First-principles data

## YNiAl$_{2}$(100) (Cmmm, #65), 4.2 Å slab
r²SCAN results
γ$_{surf}$: 1.56 J m-2

## marcasite-type NiSe2 (Pnnm), (001) surface, 3.6 Å film
PBEsol results
γ$_{surf}$: 0.46 J m-2

## TiIrO$_{4}$(010) (Pmn2$_{1}$, #31), 9.1 Å slab
HSE06 results
remark: doubtful: it includes the strain energy of another functional's geometry
γ$_{surf}$: 0.94 J m-2

## BaScIrO6 (P312), (11-20) surface, 10.6 Å film
r²SCAN results
γ$_{surf}$: 0.65 J m-2

## MgLaIrGe$_{2}$(100) (I$\bar{4}$m2, #119), 8.3 Å slab
optB86b-vdW results
remark: doubtful: it includes the strain energy of another functional's geometry
γ$_{surf}$: 1.39 J m-2

## CaAg2GeS4 (I222), (100) surface, 10.2 Å film
r²SCAN results
γ$_{surf}$: 0.29 J m-2

## PbCdSnTe$_{3}$(010) (Imm2, #44), 12.6 Å slab
LDA results
remark: doubtful: it includes the strain energy of another functional's geometry
γ$_{surf}$: 0.25 J m-2

## MgZnSe2 (Pmn21), (100) surface, 10.2 Å film
r²SCAN results
γ$_{surf}$: 0.48 J m-2

## TaRhCoZn(110) (F$\bar{4}$3m, #216), 4.2 Å slab
PET-OMat-S (machine-learned potential) results
γ$_{surf}$: 1.84 J m-2

## Ba$_{5}$Ag(101) (P4/mmm, #123), 8.1 Å slab
r2SCAN+SOC results
γ$_{surf}$: 0.41 J m-2

## ZrInAl$_{2}$(100) (I$\bar{4}$m2, #119), 6.0 Å slab
PET-MAD-S 1.6 (machine-learned potential) results
γ$_{surf}$: 1.60 J m-2

## Mg$_{2}$CdZnSe$_{4}$(100) (I$\bar{4}$2m, #121), 8.9 Å slab
HSE06 results
γ$_{surf}$: 1.09 J m-2

## Rh$_{2}$AgZn$_{3}$(110) (P4/mmm, #123), 8.6 Å slab
WC results
remark: doubtful: it includes the strain energy of another functional's geometry
γ$_{surf}$: 1.86 J m-2

## TaNb2W8 (C2/m), (001) surface, 6.9 Å film
r²SCAN results
γ$_{surf}$: 3.67 J m-2

## Bi$_{2}$Te$_{2}$Se(010) (P2$_{1}$/m, #11), 6.5 Å slab
r²SCAN results
remark: doubtful: the cell's symmetry or starting geometry may have kept it from a lower structure
γ$_{surf}$: 0.28 J m-2

## YAuAgIn(110) (F$\bar{4}$3m, #216), 4.9 Å slab
r2SCAN+rVV10 results
γ$_{surf}$: 1.23 J m-2

## B-Ta$_{2}$O$_{5}$(001) (C2/c, #15), 5.4 Å slab
HSE06 results
γ$_{surf}$: 1.63 J m-2

## Ga$_{3}$BN$_{3}$P(11$\bar{2}$0) (P3m1, #156), 6.4 Å slab
MACE-MPA-0 (machine-learned potential) results
γ$_{surf}$: 1.06 J m-2

## YScInAl(110) (F$\bar{4}$3m, #216), 7.5 Å slab
MACE-MPA-0 (machine-learned potential) results
γ$_{surf}$: 0.96 J m-2

## Zr2Pt2AlBi (I-42d), (110) surface, 8.9 Å film
vdW-DF3-opt2 results
remark: doubtful: it includes the strain energy of another functional's geometry
γ$_{surf}$: 1.77 J m-2

## TaPd$_{2}$(001) (I4/mmm, #139), 4.2 Å slab
HSE06 results
remark: doubtful: it includes the strain energy of another functional's geometry
γ$_{surf}$: 2.21 J m-2

## MnCo$_{4}$Ge$_{6}$(001) (I$\bar{4}$2m, #121), 4.3 Å slab
HISS results
remark: doubtful: it includes the strain energy of another functional's geometry
γ$_{surf}$: 1.18 J m-2

## Rb$_{2}$PdP$_{2}$(100) (Cmcm, #63), 13.0 Å slab
HSEsol results
remark: doubtful: it includes the strain energy of another functional's geometry
γ$_{surf}$: 0.35 J m-2

## FeAlO$_{4}$(100) (I4$_{1}$md, #109), 9.3 Å slab
r²SCAN results
remark: not the ground state; doubtful: it includes the strain energy of another functional's geometry
γ$_{surf}$: 0.96 J m-2